1. Ca₂B₂O₅ (P2₁/c): DFT (r2SCAN) net magnetic moment μ 0.0 μB/atom
2. CrPSe₃ (C2/m): r²SCAN+rVV10 density 4.82 g/cm^3, E_compound − E_competing phases 22 meV atom⁻¹, cohesive energy 3.53 eV/atom
3. Rb(O2)3 (C2/c): DFT (r2SCAN) density 2.82 g/cm^3, E_compound − E_competing phases -16 meV atom⁻¹, cohesive energy 2.98 eV/atom
4. Li₂ZnS₂ (P3m1): r²SCAN+rVV10 (remark: without LO-TO splitting) ω_max(Γ) 462 cm⁻¹